| crystal | symmetry | theory | site moments (Cu) [μB] | site moments (W) [μB] |
|---|---|---|---|---|
| Cu3WSe4 | P-43m | r2SCAN | 0.04 | 0.50 |